crystal  system  method  remark  peak electron-impact total ionization cross section (TICS) [Å²]  electron kinetic energy at the ionisation cross-section peak (E_peak) [eV]
gaseous CoF(CO)2  name: dicarbonylfluorocobalt  binary-encounter-Bethe (BEB) theory on Hartree-Fock orbitals with an ωB97M-V threshold  not checked against measurements; Hartree-Fock's electronic state may differ from DFT's  8.39  114
gaseous [AlMe2(OiPr)]2  name: isopropoxodimethylaluminium dimer  binary-encounter-Bethe (BEB) theory on Hartree-Fock orbitals with an ωB97M-V threshold  not checked against measurements  35.0  76
gaseous In(OEt)3  name: triethoxoindium  binary-encounter-Bethe (BEB) theory on Hartree-Fock orbitals with an ωB97M-V threshold  not checked against measurements  24.5  84
gaseous SnCl3(OPh)  name: trichloro(phenoxo)tin  binary-encounter-Bethe (BEB) theory on Hartree-Fock orbitals with an ωB97M-V threshold  not checked against measurements  24.7  75
gaseous SiCl3Br  name: bromotrichlorosilane  binary-encounter-Bethe (BEB) theory on Hartree-Fock orbitals with an ωB97M-V threshold  not checked against measurements  15.0  70
gaseous V(OMe)  name: methoxovanadium  binary-encounter-Bethe (BEB) theory on Hartree-Fock orbitals with an ωB97M-V threshold  not checked against measurements; Hartree-Fock's electronic state may differ from DFT's  8.50  74
gaseous Pt(OH)  name: hydroxoplatinum  binary-encounter-Bethe (BEB) theory on Hartree-Fock orbitals with an ωB97M-V threshold  not checked against measurements; Hartree-Fock's electronic state may differ from DFT's  8.08  81
gaseous NiMe  name: methylnickel  binary-encounter-Bethe (BEB) theory on Hartree-Fock orbitals with an ωB97M-V threshold  not checked against measurements; Hartree-Fock's electronic state may differ from DFT's  6.27  72
gaseous Si(O)HBr  name: bromohydridooxosilicon  binary-encounter-Bethe (BEB) theory on Hartree-Fock orbitals with an ωB97M-V threshold  not checked against measurements  8.32  72
gaseous IrO2Cl  name: chlorodioxoiridium  binary-encounter-Bethe (BEB) theory on Hartree-Fock orbitals with an ωB97M-V threshold  not checked against measurements; its ionization threshold is unsure; Hartree-Fock's electronic state may differ from DFT's  9.40  90
gaseous Mn(OAc)2  name: bis(acetato)manganese  binary-encounter-Bethe (BEB) theory on Hartree-Fock orbitals with an ωB97M-V threshold  not checked against measurements; Hartree-Fock's electronic state may differ from DFT's  16.2  95
gaseous CoI(CO)2  name: dicarbonyliodocobalt  binary-encounter-Bethe (BEB) theory on Hartree-Fock orbitals with an ωB97M-V threshold  not checked against measurements; its ionization threshold is unsure; Hartree-Fock's electronic state may differ from DFT's  12.7  76